Within transition-state theory on HSE06-D3(BJ)//r2SCAN+rVV10, the etch step (*Si)3Si• + HCl(g) → (*Si)3SiCl + H(g) (the dangling bond taking Cl from HCl) on Si(111) with a monolayer of H (one on each outermost Si atom) (computational cell spanning 1.15 nm² in the surface plane) (remark: this method missed its lab check on barriers; semilocal DFT tends to lower or remove radicals' barriers) is found to have a log10 of the rate of crossing the barrier in s⁻¹ (from the gas at 1 Torr, per free site, 25 °C) of -5.1, a log10 of the rate of crossing the barrier in s⁻¹ (from the gas at 1 Torr, per free site, 250 °C) of -1.2, a log10 of the rate of crossing the barrier in s⁻¹ (from the gas at 1 Torr, per free site, 600 °C) of 1.0, a log10 of the rate constant of crossing the barrier in s⁻¹ (from the adsorbed state, 25 °C) of 0.3 and a log10 of the rate constant of crossing the barrier in s⁻¹ (from the adsorbed state, 250 °C) of 5.7.

The reaction O-SiH3* + NH2 → O-SiH2* + NH3 (hydrogen abstraction by a radical; following O-H* + SiH3(NiPr2) → O-SiH3* + HNiPr2; the grafted Si is bonded to one O of the surface) on (101)-oriented alpha-cristobalite SiO2 with a silanol number of 4.9 OH/nm2 (all single silanols) (calculated in a cell of 1.63 square nanometers) was studied in transition-state theory on HSE06-D3(BJ)//r2SCAN+rVV10 with a ωB97M-V cluster correction (remark: not checked against measurements; depends by tenths of an eV on whether the radical is hydrogen-bonded; depends on whether the radical takes a hydrogen bond), where its log10 of the rate of crossing the barrier in s⁻¹ (from the gas at 1 Torr, per free site, 100 °C) equals 2.4, its log10 of the rate of crossing the barrier in s⁻¹ (from the gas at 1 Torr, per free site, 200 °C) equals 2.3, its log10 of the rate of crossing the barrier in s⁻¹ (from the gas at 1 Torr, per free site, 300 °C) equals 2.2, its log10 of the rate of crossing the barrier in s⁻¹ (from the gas at 1 Torr, per free site, 400 °C) equals 2.2, its log10 of the rate constant of crossing the barrier in s⁻¹ (from the adsorbed state, 100 °C) equals 6.6 and its log10 of the rate constant of crossing the barrier in s⁻¹ (from the adsorbed state, 200 °C) equals 7.5.